YLiAu4 (space group R3m, no. 160) was studied in PBEsol, where its electron-phonon resistivity at 300 K equals 66 micro-ohm cm. Within PBEsol, SrP4 (space group P2_1/c, no. 14) is found to have a shear modulus (VRH average) of 17.42 GPa, an aggregate Young's modulus Y (VRH) of 46.35 GPa, a Hill-averaged Poisson ratio of 0.330, a longitudinal sound speed in the polycrystalline material of 4.923 km s⁻¹, a transverse sound velocity vt of the polycrystalline aggregate of 2.479 km s⁻¹ and a Debye temperature from elastic constants of 283.9 K.